Simulation summary

| Formula | Space group | System | Method | Work function [eV] | experiment |
|---|---|---|---|---|---|
| Co3Ni2Pd | C2/m, No. 12 | (001) surface plane | r2SCAN meta-GGA | 4.71 | - |
| MgIr2Al | P4/mmm, No. 123 | (110) surface plane | r2SCAN meta-GGA | 4.63 | - |
| Hf2IrN2 | I4/mmm | (001) surface | r2SCAN meta-GGA | 2.13 | - |
| Ti5Si3C | P6_3/mcm, No. 193 | (10-10) surface plane | r2SCAN meta-GGA | 4.57 | - |
| CaGdO2 | R-3m, No. 166 | (0001) surface plane | r2SCAN meta-GGA | 3.50 | - |
| CoBe12 | I4/mmm, No. 139 | (310) surface plane, spin polarisation off | r2SCAN meta-GGA | 4.47 | - |
| Ho2ScOsB8 | Pmc21 | (140) surface | r2SCAN meta-GGA | 3.89 | - |
| LaSi2 | P6/mmm, No. 191 | (11-22) surface plane | r2SCAN+rVV10 | 3.61 | - |
| InTaS2 | P-6m2 | (0001) surface | r2SCAN+rVV10 | 3.65 | - |
| NiPtP6 | C2/m, No. 12 | (010) surface plane | r2SCAN meta-GGA | 5.29 | - |
| TaFeRu2 | Fm-3m, No. 225 | (111) surface plane | r2SCAN meta-GGA | 4.22 | - |
| fcc Pb | - | (100) surface plane | r2SCAN meta-GGA | 3.91 | work function = 4.01 eV ((100) face) |